Within r2SCAN, Au2BeSiTeSe3 in No. 1 (remark: doubtful: it includes the strain energy of another functional's geometry) is found to have a heat of formation of -0.27 eV atom⁻¹. C21H12OS2 in No. 13 was studied in PBEsol+D3(BJ) (remark: doubtful: it includes the strain energy of another functional's geometry), where its heat of formation equals 0.03 eV atom⁻¹. C4H8N2Te4 in No. 12 was studied in rVV10, where its heat of formation equals 0.15 eV atom⁻¹. AuAgNi8La4Sb6 in No. 121 was studied in SevenNet-0 (machine-learned potential), where its heat of formation equals -0.63 eV atom⁻¹. Within LDA, NbTaCrN3 in No. 156 (remark: doubtful: it includes the strain energy of another functional's geometry) is found to have a heat of formation of -1.36 eV atom⁻¹. Within r2SCAN, SnCdPb2Te4 in No. 160 is found to have a heat of formation of -0.42 eV atom⁻¹. Within WC, YInTe2 in No. 66 (remark: doubtful: it includes the strain energy of another functional's geometry) is found to have a heat of formation of -0.81 eV atom⁻¹. Sr3TeS6 in No. 12 was studied in HSE06, where its heat of formation equals -1.12 eV atom⁻¹. Within LDA, Ti2Si2MoC5 in No. 156 (ordered P3m1 structure with 12% unlike-atom pairs) (remark: doubtful: it includes the strain energy of another functional's geometry) is found to have a heat of formation of 0.08 eV atom⁻¹. Zn5Te2SSe2 in P1 (P1 order with 39% unlike pairs) was studied in vdW-DF-cx (remark: doubtful: it includes the strain energy of another functional's geometry), where its heat of formation equals -0.57 eV atom⁻¹. C2H6N4Se2 in No. 14 was studied in PBEsol+D3(BJ) (remark: doubtful: it includes the strain energy of another functional's geometry), where its heat of formation equals -0.03 eV atom⁻¹. WPbCu6S8 in No. 216 was studied in r2SCAN, where its heat of formation equals -0.45 eV atom⁻¹.